DFT results

When the reaction NbH3Cp2* → NbH3(Cp)* + (Cp)* on Si-terminated NbSi2(10-12) is calculated with harmonic transition-state theory on RPBE//rev-vdW-DF2, the log10 of the forward rate coefficient in s⁻¹ at 200 °C is 5.1, the log10 of the forward rate coefficient in s⁻¹ at 300 °C is 6.3, the log10 of the forward rate coefficient in s⁻¹ at 400 °C is 7.2 and the log10 γ at 300 °C, γ = reaction probability per gas-surface collision is -10.3.
When SiCl$_{2}$I* → SiCl$_{2}$* + I* on the Si-terminated CoSi$_{2}$(111) surface is calculated with harmonic transition-state theory on r2SCAN+rVV10//rev-vdW-DF2 (remark: the same calculation in rev-vdW-DF2 missed its lab check on barriers), the log10 of the forward rate coefficient in s⁻¹ at 200 °C is 13.0, the log10 of the forward rate coefficient in s⁻¹ at 300 °C is 12.9, the log10 of the forward rate coefficient in s⁻¹ at 400 °C is 12.8 and the log10 of the reverse rate coefficient in s⁻¹ per surface site at 300 °C, for unit coverages of the reacting species is 7.4.
We ran harmonic transition-state theory on r2SCAN+rVV10//rev-vdW-DF2 on loss of one H atom from adsorbed CH$_{2}$C(CH)CH$_{2}$ to the surface, forming CH$_{2}$C(C)CH$_{2}$* and H*, on Al-terminated CuAl$_{2}$(001) (θ phase) (remark: the same calculation in rev-vdW-DF2 missed its lab check on barriers; the surface itself rearranges) and found that its log10 of the forward rate coefficient in s⁻¹ at 200 °C is -4.2, its log10 of the forward rate coefficient in s⁻¹ at 300 °C is -1.1, its log10 of the forward rate coefficient in s⁻¹ at 400 °C is 1.1 and its log10 of the reverse rate coefficient in s⁻¹ per surface site at 300 °C, for unit coverages of the reacting species is 2.8.
When the reaction Ru(dmbd)(CO)* → Ru(dmbd)* + CO* on Ru(10-15) (dmbd: 2,3-dimethylbutadiene) is calculated with harmonic transition-state theory on optB88-vdW//rev-vdW-DF2 (remark: the same calculation in rev-vdW-DF2 missed its lab check on barriers), the log10 of the forward rate coefficient in s⁻¹ at 200 °C is 10.8, the log10 of the forward rate coefficient in s⁻¹ at 300 °C is 11.3, the log10 of the forward rate coefficient in s⁻¹ at 400 °C is 11.7 and the log10 of the reverse rate coefficient in s⁻¹ per surface site at 300 °C, for unit coverages of the reacting species is 10.6.
We ran harmonic transition-state theory on rev-vdW-DF2 on C2(ads) → 2 C(ads) on RuAl(100) (Al termination) (remark: this method missed its lab check on barriers) and found that its log10 of the forward rate coefficient in s⁻¹ at 200 °C is -11.9, its log10 of the forward rate coefficient in s⁻¹ at 300 °C is -7.6, its log10 of the forward rate coefficient in s⁻¹ at 400 °C is -4.6 and its log10 of the reverse rate coefficient in s⁻¹ per surface site at 300 °C, for unit coverages of the reacting species is 2.6.
When the step NH$_{3}$* + Cl* → NH$_{2}$* + HCl* on the Si-terminated (112) facet of the tetragonal phase of MoSi$_{2}$ is calculated with harmonic transition-state theory on rev-vdW-DF2 (remark: this method missed its lab check on barriers; a lower minimum lies just before the saddle), the log10 of the forward reaction rate per site in s⁻¹ at unit coverages and 200 °C is 2.8, the log10 of the forward reaction rate per site in s⁻¹ at unit coverages and 300 °C is 4.8 and the log10 of the forward reaction rate per site in s⁻¹ at unit coverages and 400 °C is 6.2.
When SiCl$_{2}$SiCl$_{3}$* → SiCl$_{3}$* + SiCl$_{2}$* on Ni/Si-terminated NiSi(111) is calculated with harmonic transition-state theory on optB88-vdW//rev-vdW-DF2 (remark: the same calculation in rev-vdW-DF2 missed its lab check on barriers; an earlier saddle may be higher), the log10 of the forward rate coefficient in s⁻¹ at 200 °C is 6.2, the log10 of the forward rate coefficient in s⁻¹ at 300 °C is 7.3, the log10 of the forward rate coefficient in s⁻¹ at 400 °C is 8.0 and the log10 of the reverse rate coefficient in s⁻¹ per surface site at 300 °C, for unit coverages of the reacting species is 0.8.
We ran harmonic transition-state theory on rev-vdW-DF2 on the reaction between surface-bound Ta(NH$_{2}$)I and one hydrogen adatom to give Ta(NH$_{2}$) and HI, both adsorbed, on the N-terminated (10-11) face of epsilon-phase TaN (remark: this method missed its lab check on barriers; only an estimate, as no saddle converged) and found that its log10 of the forward reaction rate per site in s⁻¹ at unit coverages and 200 °C is -12.8, its log10 of the forward reaction rate per site in s⁻¹ at unit coverages and 300 °C is -8.3, its log10 of the forward reaction rate per site in s⁻¹ at unit coverages and 400 °C is -5.2 and its log10 of the reverse rate coefficient in s⁻¹ per surface site at 300 °C, for unit coverages of the reacting species is 13.0.
We ran harmonic transition-state theory on rev-vdW-DF2 on the surface reaction cyclo[CCH(O)CH$_{2}$CH$_{2}$CCHCH$_{2}$CH](ads) → cyclo[CCH(O)CH$_{2}$CH$_{2}$CCHCHCH](ads) + H(ads) on Rh(211) (remark: this method missed its lab check on barriers) and found that its log10 of the forward rate coefficient in s⁻¹ at 200 °C is 8.8, its log10 of the forward rate coefficient in s⁻¹ at 300 °C is 9.6, its log10 of the forward rate coefficient in s⁻¹ at 400 °C is 10.1 and its log10 of the reverse rate coefficient in s⁻¹ per surface site at 300 °C, for unit coverages of the reacting species is 2.5.
We ran harmonic transition-state theory on rev-vdW-DF2 on CH$_{3}$O* → CH$_{3}$* + O* on the Si-terminated NiSi$_{2}$(111) surface (remark: this method missed its lab check on barriers) and found that its log10 of the forward rate coefficient in s⁻¹ at 200 °C is -10.0, its log10 of the forward rate coefficient in s⁻¹ at 300 °C is -5.8, its log10 of the forward rate coefficient in s⁻¹ at 400 °C is -2.9 and its log10 of the reverse rate coefficient in s⁻¹ per surface site at 300 °C, for unit coverages of the reacting species is -8.1.
We ran harmonic transition-state theory on rev-vdW-DF2 on the decomposition of the PO adsorbate to O and P adatoms on mixed Al/Ir-terminated IrAl(110) (remark: this method missed its lab check on barriers) and found that its log10 of the forward rate coefficient in s⁻¹ at 200 °C is 7.0, its log10 of the forward rate coefficient in s⁻¹ at 300 °C is 8.1, its log10 of the forward rate coefficient in s⁻¹ at 400 °C is 8.8 and its log10 of the reverse rate coefficient in s⁻¹ per surface site at 300 °C, for unit coverages of the reacting species is 7.7.
We ran harmonic transition-state theory on rev-vdW-DF2 on the reaction Co(tmeda)Cl2* + H* → Co(tmeda)Cl* + HCl* on Co/Si-terminated CoSi(100) (tmeda: tetramethylethylenediamine) (remark: this method missed its lab check on barriers; the barrier may be far too high, as the path may not begin at the reactant's lowest pose; probably too high; only an estimate, as no saddle converged) and found that its log10 of the forward reaction rate per site in s⁻¹ at unit coverages and 200 °C is -0.9, its log10 of the forward reaction rate per site in s⁻¹ at unit coverages and 300 °C is 2.0, its log10 of the forward reaction rate per site in s⁻¹ at unit coverages and 400 °C is 4.0 and its log10 of the reverse rate coefficient in s⁻¹ per surface site at 300 °C, for unit coverages of the reacting species is 11.0.
When the elementary step (CH3)2NNH2* → N(CH3)2* + NH2* on Ir(111) at an F precoverage of 9.7 nm⁻² (slab cell with a surface area of 1.03 nm²) is calculated with harmonic transition-state theory on rev-vdW-DF2 (remark: this method missed its lab check on clean surfaces' barriers; the barrier may be too low, as DFT didn't follow the whole path), the log10 of the forward rate coefficient in s⁻¹ at 200 °C is 5.7, the log10 of the forward rate coefficient in s⁻¹ at 300 °C is 7.1, the log10 of the forward rate coefficient in s⁻¹ at 400 °C is 8.1 and the log10 of the reverse rate coefficient in s⁻¹ per surface site at 300 °C, for unit coverages of the reacting species is 2.3.
We ran harmonic transition-state theory on RPBE//rev-vdW-DF2 on AlH(CH$_{3}$O)* → AlH* + CH$_{3}$O* on Al-terminated Al$_{3}$Ta(110) (remark: the saddle has no imaginary mode on a rigid slab) and found that its log10 of the forward rate coefficient in s⁻¹ at 200 °C is 6.4, its log10 of the forward rate coefficient in s⁻¹ at 300 °C is 7.5, its log10 of the forward rate coefficient in s⁻¹ at 400 °C is 8.2 and its log10 of the reverse rate coefficient in s⁻¹ per surface site at 300 °C, for unit coverages of the reacting species is 12.8.
We ran harmonic transition-state theory on optB88-vdW//rev-vdW-DF2 on the surface reaction HCl* + O* → OH* + Cl* on the Al-terminated Al$_{3}$Ti(110) surface (remark: the same calculation in rev-vdW-DF2 missed its lab check on barriers; a lower minimum lies just before the saddle; no saddle was found on the path) and found that its log10 of the forward reaction rate per site in s⁻¹ at unit coverages and 200 °C is 13.0, its log10 of the forward reaction rate per site in s⁻¹ at unit coverages and 300 °C is 13.1 and its log10 of the forward reaction rate per site in s⁻¹ at unit coverages and 400 °C is 13.0.
We ran harmonic transition-state theory on rev-vdW-DF2 on the reaction SiF2I* → SiF2* + I* on Si-terminated Mo3Si(110) (remark: this method missed its lab check on barriers) and found that its log10 of the forward rate coefficient in s⁻¹ at 200 °C is 10.1, its log10 of the forward rate coefficient in s⁻¹ at 300 °C is 10.6, its log10 of the forward rate coefficient in s⁻¹ at 400 °C is 10.9 and its log10 of the reverse rate coefficient in s⁻¹ per surface site at 300 °C, for unit coverages of the reacting species is 12.0.
We ran harmonic transition-state theory on RPBE//rev-vdW-DF2 on the surface reaction cyclo[C(CHCH$_{2}$)CHCHCHCHCH](ads) → cyclo[C(CHCH)CHCHCHCHCH](ads) + H(ads) on Mo(321) and found that its log10 of the forward rate coefficient in s⁻¹ at 200 °C is 2.8, its log10 of the forward rate coefficient in s⁻¹ at 300 °C is 4.6, its log10 of the forward rate coefficient in s⁻¹ at 400 °C is 5.9, its log10 of the reverse rate coefficient in s⁻¹ per surface site at 300 °C, for unit coverages of the reacting species is 1.7 and its log10 γ at 300 °C, γ = reaction probability per gas-surface collision is 0.0.
We ran harmonic transition-state theory on optB88-vdW//rev-vdW-DF2 on the reaction Ni(tmeda)Cl2* + SiCl3* → Ni(tmeda)Cl* + SiCl4* on Ni-terminated δ-Ni2Si(100) (axes b < a < c) (tmeda: tetramethylethylenediamine) (remark: the same calculation in rev-vdW-DF2 missed its lab check on barriers; only an estimate, as no saddle converged; further bonds break past the saddle) and found that its log10 of the forward reaction rate per site in s⁻¹ at unit coverages and 200 °C is 5.0, its log10 of the forward reaction rate per site in s⁻¹ at unit coverages and 300 °C is 6.4, its log10 of the forward reaction rate per site in s⁻¹ at unit coverages and 400 °C is 7.4 and its log10 of the reverse rate coefficient in s⁻¹ per surface site at 300 °C, for unit coverages of the reacting species is 5.4.
We ran harmonic transition-state theory on optB88-vdW//rev-vdW-DF2 on the reaction SiH2I2* → SiHI2* + H* on Si-terminated PtSi(011) (axes b < a < c) (remark: the same calculation in rev-vdW-DF2 missed its lab check on barriers; the barrier may be too low, as DFT didn't follow the whole path) and found that its log10 of the forward rate coefficient in s⁻¹ at 200 °C is 8.6, its log10 of the forward rate coefficient in s⁻¹ at 300 °C is 9.3, its log10 of the forward rate coefficient in s⁻¹ at 400 °C is 9.8, its log10 of the reverse rate coefficient in s⁻¹ per surface site at 300 °C, for unit coverages of the reacting species is -1.9 and its log10 γ at 300 °C, γ = reaction probability per gas-surface collision is -2.0.
When the CCHCCHC* fragmentation step giving CCHC* + CHC* on an Co(0001) slab is calculated with harmonic transition-state theory on rev-vdW-DF2 (remark: this method missed its lab check on barriers; the barrier may be too low, as DFT didn't follow the whole path), the log10 of the forward rate coefficient in s⁻¹ at 200 °C is 1.0, the log10 of the forward rate coefficient in s⁻¹ at 300 °C is 3.2, the log10 of the forward rate coefficient in s⁻¹ at 400 °C is 4.7 and the log10 of the reverse rate coefficient in s⁻¹ per surface site at 300 °C, for unit coverages of the reacting species is 5.1.
We ran harmonic transition-state theory on RPBE//rev-vdW-DF2 on the reaction AlH2(Cp)* → AlH2* + (Cp)* on Al/Ni-terminated NiAl(110) (remark: no saddle was found on the path) and found that its log10 of the forward rate coefficient in s⁻¹ at 200 °C is 0.8, its log10 of the forward rate coefficient in s⁻¹ at 300 °C is 2.9, its log10 of the forward rate coefficient in s⁻¹ at 400 °C is 4.4, its log10 of the reverse rate coefficient in s⁻¹ per surface site at 300 °C, for unit coverages of the reacting species is 11.3 and its log10 γ at 300 °C, γ = reaction probability per gas-surface collision is -3.1.
When the reaction Mo(NH2)(CO)2* → Mo(NH2)(CO)* + CO* on Mo/N-terminated β-Mo2N(001) is calculated with harmonic transition-state theory on r2SCAN+rVV10//rev-vdW-DF2 (remark: the same calculation in rev-vdW-DF2 missed its lab check on barriers; the surface itself rearranges), the log10 of the forward rate coefficient in s⁻¹ at 200 °C is 1.6, the log10 of the forward rate coefficient in s⁻¹ at 300 °C is 3.5 and the log10 of the forward rate coefficient in s⁻¹ at 400 °C is 4.8.
When the surface step SiH$_{2}$CH$_{3}$(ads) → SiHCH$_{3}$(ads) + H(ads) on CsCl-structured RuSi(110) with mixed Ru/Si termination is calculated with harmonic transition-state theory on RPBE//rev-vdW-DF2, the log10 of the forward rate coefficient in s⁻¹ at 200 °C is 7.2, the log10 of the forward rate coefficient in s⁻¹ at 300 °C is 8.3, the log10 of the forward rate coefficient in s⁻¹ at 400 °C is 9.1 and the log10 of the reverse rate coefficient in s⁻¹ per surface site at 300 °C, for unit coverages of the reacting species is 10.0.
We ran harmonic transition-state theory on optB88-vdW//rev-vdW-DF2 on the reaction Al(CH$_{3}$)$_{2}$ClF(a) → Al(CH$_{3}$)$_{2}$Cl(a) + F(a) on Al-terminated γ-TiAl(110) (remark: the same calculation in rev-vdW-DF2 missed its lab check on barriers) and found that its log10 of the forward rate coefficient in s⁻¹ at 200 °C is 0.9, its log10 of the forward rate coefficient in s⁻¹ at 300 °C is 3.1, its log10 of the forward rate coefficient in s⁻¹ at 400 °C is 4.7 and its log10 of the reverse rate coefficient in s⁻¹ per surface site at 300 °C, for unit coverages of the reacting species is 8.3.
When the reaction BH2OCH(CH2N(CH3)2)(CH3)* → BHOCH(CH2N(CH3)2)(CH3)* + H* on Ni(111) is calculated with harmonic transition-state theory on RPBE//rev-vdW-DF2, the log10 of the forward rate coefficient in s⁻¹ at 200 °C is 13.0, the log10 of the forward rate coefficient in s⁻¹ at 300 °C is 13.1, the log10 of the forward rate coefficient in s⁻¹ at 400 °C is 13.1, the log10 of the reverse rate coefficient in s⁻¹ per surface site at 300 °C, for unit coverages of the reacting species is 9.2 and the log10 γ at 300 °C, γ = reaction probability per gas-surface collision is -4.4.
We ran harmonic transition-state theory on rev-vdW-DF2 on the step in which adsorbed AlH$_{3}$Cl and adsorbed CoCl react to give adsorbed AlH$_{2}$Cl and adsorbed CoHCl on Al/Co-terminated CoAl(110) (remark: this method missed its lab check on barriers; the program warned about an electronic state) and found that its log10 of the forward reaction rate per site in s⁻¹ at unit coverages and 200 °C is -1.6, its log10 of the forward reaction rate per site in s⁻¹ at unit coverages and 300 °C is 1.0, its log10 of the forward reaction rate per site in s⁻¹ at unit coverages and 400 °C is 2.8 and its log10 of the reverse rate coefficient in s⁻¹ per surface site at 300 °C, for unit coverages of the reacting species is -4.5.